Computed values

compound, space group, case, functional, remark, result
SrVF6, Fm-3m, -, LDA, -, DOS near EF (about ±0.2 eV) 0.980 states/eV per atom; DOS spin polarization near EF 100 %; maximum atom-resolved spin moment 0.755 μB
InB4P2As3, "Imm2, no. 44", -, PET-MAD-S 1.6 (machine-learned potential), -, bulk modulus 121 GPa
Cd2Pb3Sn3S8, Pmm2, "+1.5% uniaxial strain along [100], other dimensions held", r²SCAN, -, ΔE vs. the undeformed cell 1.328 meV atom⁻¹; uniaxial stress σ (positive in tension) 1.279 GPa
AuMgRbTe2, "Cmme, no. 67", -, LDA, -, cell volume per atom 31 Å3/atom
Sn2CdHgS4, P2/m, -, GGA-PBEsol, -, formation enthalpy -0.2 eV/atom
FePd6Au, P4/mmm, -, TM, -, calculated band gap 0.0 eV
RuW5Ti6, "Immm, no. 71", -, r²SCAN, -, cell volume per atom 16 Å3/atom
BiIn2Zr12Sb, "Fm-3, no. 202", -, MVS, -, calculated band gap 0.0 eV
Ba2Co3O5, Immm, -, GGA-PBEsol, -, net magnetization 0.7 Bohr magnetons per atom
SnZnSe, "R3m, no. 160", on the lattice of HgSnSe, HSE, -, calculated minimum direct energy gap 0.757 eV
NiUSr2O6, "Fm-3m, no. 225", -, PBEsol0, -, maximum atom-resolved spin moment 1.658 μB
BaBiSe2F, P4/nmm, +1.5% uniaxial strain along [110], HSE, -, calculated minimum direct energy gap 1.102 eV; ΔE vs. the undeformed cell 1.505 meV atom⁻¹; uniaxial stress σ (positive in tension) 1.242 GPa
AuIn2Sb, "Amm2, no. 38", -, PET-OMat-S (machine-learned potential), doubtful: it relaxed to a cell whose proportions differ from the given one's by over 8%, lowest zone-center optical phonon frequency (negative if imaginary) 31.92 cm^-1
Pd2Ba2SeS3, "Ima2, no. 46", -, r²SCAN, -, relative energy vs. Pm ordering -1.021 meV atom⁻¹
Sn6Cu5Au, "C2/m, no. 12", +2.25% shear strain between [001] and [010], optB88-vdW, -, calculated band gap 0.0 eV
GaNiTa, "Cmcm, no. 63", -1% biaxial strain in the (010) plane, MACE-MPA-0 (machine-learned potential), -, cell volume per atom 14 Å3/atom
cobalt digermanide, "I4/mmm, no. 139", -, LDA, -, DOS near EF (about ±0.2 eV) 0.564 states/eV per atom; mean Fermi velocity ⟨vF⟩ 5.037 10⁵ m/s
InCoFeZr, "F-43m, no. 216", -, GGA-PBEsol, -, elastic constant C44 99.37 GPa; Poisson's ratio (Voigt–Reuss–Hill average) 0.276; longitudinal sound speed in the polycrystalline material 5.754 km/s; polycrystalline shear wave velocity 3.203 km/s; Debye temperature derived from elastic moduli 433.5 K
C6H2B2Cl2Se4, "P-1, no. 2", "-3% biaxial strain in the (001) plane, other dimensions held", LDA, -, calculated minimum direct energy gap 2.898 eV
HfCs2ClBr5, "I4mm, no. 107", -, TASK, -, calculated minimum direct energy gap 4.586 eV
In6N2P3As, P3m1, -, GGA-PBEsol, -, Voigt–Reuss–Hill shear modulus 28.63 GPa; Hill-averaged Young's modulus 75.94 GPa; elastic constant C11 106.9 GPa; elastic constant C12 54.61 GPa; elastic constant C13 48.01 GPa; elastic constant C33 144.6 GPa
RuScSr2O6, "P-1, no. 2", -, GGA-PBEsol, -, optical reflectance for 589 nm light 27.74 %; index of refraction at 589 nm 3.009; extinction coefficient k at 589 nm 0.765; index of refraction at 193 nm 2.220; extinction coefficient k at 193 nm 1.295
Ga3Ir2Mg2, "C2/m, no. 12", -1.2% biaxial strain in the (001) plane, PET-OMat-S (machine-learned potential), -, cell volume per atom 17 Å3/atom
K2NiCl4, I4/mmm, -, HSE, -, net magnetization 0.3 Bohr magnetons per atom